DFT results

Rh2In2Sn (P4/mbm), (100) surface, 7.1 Å film | HISS+SOC | D(E) averaged from about 0.2 eV below to about 0.2 eV above EF 0.447 states/eV per atom
Y2Ag2Sn (#127) | DFT-r2SCAN | D(E) averaged from about 0.2 eV below to about 0.2 eV above EF 0.548 states/eV per atom
BaMg, (101) surface slab, about 12 Å thick | LDA (VWN) | D(E) averaged from about 0.2 eV below to about 0.2 eV above EF 1.064 states/eV per atom
Ir4CuAl5 (#123), (110) face, 6.3 Å film | r2SCAN+SOC | D(E) averaged from about 0.2 eV below to about 0.2 eV above EF 0.483 states/eV per atom
Nb3V3Pt2 (#155), (10-10) face, 4.0 Å film | DFT-PBEsol | D(E) averaged from about 0.2 eV below to about 0.2 eV above EF 1.196 states/eV per atom
Ba2PtCu (R3m), (11-20) surface, 8.9 Å film | DFT-PBEsol | D(E) averaged from about 0.2 eV below to about 0.2 eV above EF 0.821 states/eV per atom
HfAuAg, (110) surface slab, about 8 Å thick | HISS | D(E) averaged from about 0.2 eV below to about 0.2 eV above EF 0.383 states/eV per atom
HfTi2N (#65), (100) face, 9.1 Å film | DFT-PBEsol | D(E) averaged from about 0.2 eV below to about 0.2 eV above EF 0.878 states/eV per atom
orthorhombic CoSe2, (010) face, 14.3 Å film | DFT-PBEsol | D(E) averaged from about 0.2 eV below to about 0.2 eV above EF 0.483 states/eV per atom
ScRhPtSn (#119), (100) face, 8.4 Å film | DFT-PBEsol | D(E) averaged from about 0.2 eV below to about 0.2 eV above EF 0.647 states/eV per atom
Ir2CoZn, (110) surface slab, about 8 Å thick, with Ni for the outermost Co | DFT-r2SCAN | D(E) averaged from about 0.2 eV below to about 0.2 eV above EF 0.795 states/eV per atom | spin polarization P close to the Fermi level -17.73 % | maximum atom-resolved spin moment 1.920 μB
NbRh (#51), (110) face, 7.8 Å film | r2SCAN+rVV10 | D(E) averaged from about 0.2 eV below to about 0.2 eV above EF 0.785 states/eV per atom
Ti2MoAu (Fm-3m), (110) surface, 6.7 Å film | HISS | D(E) averaged from about 0.2 eV below to about 0.2 eV above EF 0.636 states/eV per atom
PtPd5Ag4 (#123), (110) face, 5.9 Å film | DFT-HSE06 | D(E) averaged from about 0.2 eV below to about 0.2 eV above EF 0.490 states/eV per atom
Ti3TaAl2C2 (#156), (11-20) face, 6.1 Å film | DFT-r2SCAN | D(E) averaged from about 0.2 eV below to about 0.2 eV above EF 0.554 states/eV per atom
Zr2AuB2 (#65), (110) face, 6.1 Å film | DFT-PBEsol | D(E) averaged from about 0.2 eV below to about 0.2 eV above EF 0.684 states/eV per atom